{"formula": "YScAlN₃", "sg": "P3m1", "case": "neutral Y_{Sc}, 24-atom host supercell, chemical potentials taken from the elemental phases", "xc": "DFT (LDA)", "remark": "doubtful: it includes the strain energy of another functional's geometry", "formation energy E_f [eV]": 0.60}
{"formula": "rock-salt PbSe", "sg": "Fm-3m", "case": "neutral F interstitial, 32-atom cell, Pb-rich", "xc": "SevenNet-0 (machine-learned potential)", "formation energy E_f [eV]": -2.35}
{"formula": "LiIn", "sg": "Pm-3m", "case": "neutral In_{Li}, indium-rich, 32 atoms/cell", "xc": "SCAN", "remark": "doubtful: it includes the strain energy of another functional's geometry", "formation energy E_f [eV]": 0.33}
{"formula": "ordered Ge₁.₅Si₁.₅N₄", "sg": "P-6", "case": "neutral Cuᵢ, 28-atom host supercell, chemical potentials taken from the elemental phases", "xc": "PET-OMAD-S (machine-learned potential)", "formation energy E_f [eV]": 1.68}
{"formula": "Li2CdPd", "sg": "Fm-3m", "case": "neutral Pd vacancy, 32-atom cell, from the pure elements", "xc": "WC", "remark": "doubtful: it includes the strain energy of another functional's geometry", "formation energy E_f [eV]": 1.32}
{"formula": "Hf₅ZrN₆", "sg": "P2/m", "case": "neutral Va_{N} (site 4 of 4), 24-atom host supercell, chemical potentials taken from the elemental phases", "xc": "DFT-PBEsol", "formation energy E_f [eV]": 3.52}
{"formula": "Hf3S5Te", "case": "neutral Hf vacancy (6-fold site) in a sheet, 27-atom cell, from the pure elements", "xc": "PET-OMat-S (machine-learned potential)", "formation energy E_f [eV]": 6.06}
{"formula": "Zr2Sn2S7Se", "sg": "Cm", "case": "neutral S vacancy (site 3 of 5), 24-atom cell, from the pure elements", "xc": "DFT-PBE", "formation energy E_f [eV]": 0.90}